Compound; Space group; System; Theory; Remark; Result
InGaZnO4 in a low-density amorphous state at 4.75 g/cm³; -; "Zn atom (bonded to 4 O; 3.73 Å from the defect) at interstitial H (charge -1; as H on metal; nearest metals In at 1.7 Å, Ga at 2.8 Å, Ga at 3.5 Å and Zn at 3.7 Å)"; DFT (r2SCAN); "not checked against measurements; a learned potential made the glass; usually not the lowest form at this charge; without the cell's charged background, about 0.2 eV higher per unit of positive charge; with the core hole its sign may differ"; "Zn 1s BE shift (initial state only) vs. mean Zn BE of the defect-free film -0.17 eV; initial-state zinc 1s core-electron binding energy minus that of the same atom without the defect -0.34 eV"
gas-phase reaction CH3CH2C(O)CHCHCCH → CH2C(O)CHCHCCH + CH3; -; -; a collision-limit estimate on CCSD(T)//PBE0-D3(BJ) with Lindemann falloff; not checked against measurements; log10 of an upper bound on the rate constant in s⁻¹ at 300 °C, in 100 Pa of N2 -12.9
Ru(0001), with a quarter layer of O in hcp hollows (2×2); -; Cl atom (bonded to Al, and to Ru of the surface) of intact adsorbed AlCl3, coverage 0.99 per nm²; RPBE ΔSCF on r2SCAN+rVV10 geometries; not checked against measurements; Cl 2p3/2 CLS vs. Al-bonded Cl in gas-phase AlCl3 (WF of the adsorbate-free surface added) -2.50 eV
aqueous [TeO2(OH)]⁻; -; trigonal pyramidal, singlet; ωB97M-V/SMD//B3LYP-D4 with no outer waters; -; "HOMO eigenvalue -9.429 eV; E_LUMO (possibly a diffuse state) 0.762 eV; solvation free energy (continuum model) -328.8 kJ mol⁻¹; total dipole moment (COM origin) 6.81 D"
gas-phase dissociation InMe2(nPr) → InMe2 + nPr; -; -; PBE0-D3(BJ)//ωB97X-D3(BJ); not checked against measurements; BDE(0 K) 2.40 eV
bare Cu(111); -; "reaction CoCp2 → Co(C5H5)* + C5H5* (CoCp2 = bis(cyclopentadienyl)cobalt) at a full inhibitor layer of acetylacetone (enol) (bound by Hacac → C5H7O2* + ½ H2; 2.7 per nm²), less one molecule per cell,, 1.48 nm² cell, gas at 10 Pa"; transition-state theory on r2SCAN+rVV10; "not checked against measurements; an unconfirmed saddle; the inhibitors move aside, over an unknown barrier; with estimated vibrations"; "log10 of the attempt frequency for reaction from the adsorbed state in s⁻¹ at 250 °C 12.7; base-10 logarithm of the unimolecular rate constant from the adsorbed state in s⁻¹ at 250 °C -1.7"
wurtzite-structure Al0.67Sc0.33N with 8.33% of its cation sites occupied by B; -; zero external stress, random alloy modelled by one Al28Sc16B4N48 SQS; r2SCAN+rVV10; -; "mean Bader charge on Al atoms 2.49 e; mean Bader charge on Sc atoms 1.89 e; mean Bader charge on B atoms 2.25 e; mean Bader charge on N atoms -2.27 e"
substitutional Sn on the W site in freestanding 2H-WSe2 monolayer; -; -; hybrid DFT (HSE06); such sites, shapes and spins missed their lab check; "shortest Sn–Se interatomic distance at charge +1 2.66 angstrom; net atomic charge of Sn from Bader analysis, charge state +1 1.35 e; shortest Sn–Se interatomic distance at charge 0 2.63 angstrom; net atomic charge of Sn from Bader analysis, charge state 0 1.38 e; total magnetic moment (spin only) in charge state -1 1 μ_B; shortest Sn–Se interatomic distance at charge -1 2.61 angstrom"
free-standing ZrO2(111) (cubic P-43m parent phase, thickness of 5 cation layers); -; with 2 adsorbed H2O per face in a 45 Å² surface unit cell; PBEsol on r2SCAN+rVV10 geometries; "not checked against measurements; the film left that phase as it relaxed, and what it became depends on the search; sensitive to the arrangement of H"; magnitude of the vacuum-level offset between the two faces 0.19 eV
sublimation 1/2 Al2(C5H10N)2H4(s) → AlC5H12N(g) (C5H10N has SMILES C1CC[N-]CC1); -; P21/c molecular crystal with 2 formula units in the primitive unit cell; PBE0-D4//rev-vdW-DF2; the same calculation in rev-vdW-DF2 missed its lab check on differences between like compounds; "sublimation energy excluding zero-point and thermal contributions 172.8 kJ mol⁻¹; latent heat of sublimation at 298 K 166.4 kJ mol⁻¹"
a-Si3N4 slab terminated by NH2 (4.3 nm⁻²) and NH (4.3 nm⁻²); -; "reaction N-H* + Mo(MeCp)(CO)2(NO) → N-Mo(CO)2(NO)* + MeCpH (Mo(MeCp)(CO)2(NO) = dicarbonyl(methylcyclopentadienyl)(nitrosyl)molybdenum) at a full inhibitor layer of acetylacetone (enol) (bound by Hacac + NH2* → C5H7O2* + NH3; 3.4 per nm²), cell footprint 1.16 nm², gas pressure set to 10 Pa"; transition-state theory on optB88-vdW//r2SCAN+rVV10; "not checked against measurements; from a constrained structure, not a true saddle; its edge-sharing tetrahedra may be unusually reactive; one patch of a glass that a learned potential made; the slab has a lower form; with estimated vibrations"; base-10 logarithm of the unimolecular rate constant from the adsorbed state in s⁻¹ at 250 °C -43.1
hydrolytic scission of the Si–O linkage of Si(NH2)3-OSiH3, a molecular model of silicon oxynitride, facilitated by H3PO4 in aqueous medium; -; plus 3 explicit H2O, etchant conc. 1 M, proceeding associatively on a path other than the lowest found; PBE0-D3(BJ)/SMD//B3LYP-D4; this method missed its lab check; ΔG‡(25 °C, largest rise from reactants or any earlier minimum) 97.7 kJ mol⁻¹
NbAl3; I4/mmm; D022 structure, in tension along [110], other stresses relaxed; DFT (r2SCAN); -; "volume change at 1% tensile strain 0.7 %; volume change at 2.5% tensile strain 1.9 %; volume change at 5% tensile strain 3.8 %; volume change at 7.5% tensile strain 5.6 %; volume change at 10% tensile strain 7.4 %; volume change at 12.5% tensile strain 9.2 %"
diffusion of the Si self-interstitial along the (101) twin boundary in MnP-type NiSi; -; -; DFT (r2SCAN); "not checked against measurements; a path might leave an antisite behind"; [010] migration barrier 1.55 eV
isolated neutral Li–Mn atom pair; -; for the lowest-energy unrestricted determinant found; scalar-relativistic Hartree-Fock; unlike r2SCAN's; "excess of α over β electrons at an interatomic distance of 0.45 Å 2; excess of α over β electrons at an interatomic distance of 0.5 Å 2; excess of α over β electrons at an interatomic distance of 0.6 Å 2; excess of α over β electrons at an interatomic distance of 0.7 Å 2; excess of α over β electrons at an interatomic distance of 0.8 Å 2; excess of α over β electrons at an interatomic distance of 0.9 Å 2"
free-standing θ-Al2O3(001) slab (C2/m) with 6 cation layers; -; hkl for a 11.8 × 2.9 × 5.6 Å cell, ε_biax = -2%, bare; r2SCAN+rVV10; this method missed its lab check; "surface relaxation of the metal-layer spacing d_1,2 compared with the bulk crystal (first layer outermost, mean of both surfaces) 2.9 %; surface relaxation of the metal-layer spacing d_2,3 compared with the bulk crystal (first layer outermost, mean of both surfaces) -0.1 %; surface relaxation of the metal-layer spacing d_3,4 compared with the bulk crystal (first layer outermost, mean of both surfaces) 0.0 %"
gas-phase dissociative electron attachment e⁻ + Rh(MeCp)(CO) → Rh(CO) + MeCp⁻; -; -; PBE0-D3(BJ)//ωB97X-D3(BJ); "not checked against measurements; a ground state's spin is unsure"; 0 K thermochemical threshold energy 1.35 eV
non-crystalline In–Ga–Zn oxide with [In]:[Ga]:[Zn] = 3:1:2; -; "O atom (bonded to 2 In and 2 Zn; 3.49 Å from the defect) at an O vacancy (charge 0; the missing O was bonded to 1 In, 2 Ga and 1 Zn; nearest metals In at 1.7 Å, Ga at 2.0 Å, Zn at 2.1 Å, Ga at 2.2 Å and In at 3.7 Å)"; HSE06 on r2SCAN geometries; "such values missed their lab check; a learned potential made the glass; it may ionize in a larger cell"; NQCC C_Q for ¹⁷O -1.85 MHz
SnH3 + F⁻ channel of DEA to gaseous SnH3F; -; -; ωB97M-V//ωB97X-D3(BJ); not checked against measurements; 0 K thermochemical threshold energy 1.67 eV
bare W(110); -; "tetrakis(tert-butoxo)hafnium adsorbed on a full inhibitor layer of acetic acid (bound by AcOH → C2H3O2* + ½ H2; 7.4 per nm²), less one molecule per cell,, 1.48 nm² cell, gas at 10 Pa"; transition-state theory on r2SCAN+rVV10; "not checked against measurements; with estimated vibrations"; log10(equilibrium coverage) of the molecularly adsorbed species at 250 °C, as a fraction of sites and with reactions neglected -11.7
Rh self-diffusion along the coincidence interface of Rh(111) with O-terminated α-quartz SiO2(0001); -; matched at 13:4 surface cells, rotated by 13.9°, SiO2 strained by -1.5% and -1.5%; RPBE; "the same calculation in r2SCAN missed its lab check; an idealized interface; metastable, as the host can rebuild around the defect"; self-interstitial formation energy in Rh 1.10 eV
gas-phase dissociation HfF4(PMe3)⁺ → HfF3(PMe3) + F⁺; -; -; ωB97M-V//ωB97X-D3(BJ); not checked against measurements; energy change on dissociation at 0 K 15.90 eV
3-layer MoS2 slab with the stacking sequence AbA-CaC-AbA; -; stacking listed bottom to top, anions in uppercase, symmetric dual-gate doping, electronic temperature 300 K, fixed atomic positions; rev-vdW-DF2 with spin-orbit coupling; not checked against measurements; "fraction of the doped electrons in layer 1 from the bottom at n = 1×10¹³ cm⁻² 0.24; fraction of the doped electrons in layer 2 from the bottom at n = 1×10¹³ cm⁻² 0.53; fraction of the doped electrons in layer 3 from the bottom at n = 1×10¹³ cm⁻² 0.24; fraction of the doped electrons in layer 1 from the bottom at n = 3×10¹³ cm⁻² 0.27; fraction of the doped electrons in layer 2 from the bottom at n = 3×10¹³ cm⁻² 0.46; fraction of the doped electrons in layer 3 from the bottom at n = 3×10¹³ cm⁻² 0.27"
α-cristobalite SiO2(101) with 4.9 single silanols per nm²; -; "Zr atom (in C7H11NZr; bonded to N and 5 C, and to 2 O of the surface) of the adsorbed product of the step O-Zr(C5H5)(NMe2)2* + H → O-Zr(C5H5)(NMe2)* + HNMe2 (earlier: ZrCp(NMe2)3 binds at O-H and loses NMe2 as HNMe2), coverage 0.61 per nm²"; r2SCAN ΔSCF on r2SCAN+rVV10 geometries; "not checked against measurements; the product may have lower forms; about the mean of a spin-split line; less sure for a transition metal in a compound"; "core-level Zr 3d5/2 binding-energy shift (relative to Zr bonded to 3 N and 5 C in gaseous ZrCp(NMe2)3) 0.19 eV; initial-state part of the Zr 3d5/2 shift (relative to Zr bonded to 3 N and 5 C in gaseous ZrCp(NMe2)3) 0.53 eV; final-state (screening) part of the Zr 3d5/2 shift (relative to Zr bonded to 3 N and 5 C in gaseous ZrCp(NMe2)3) -0.34 eV"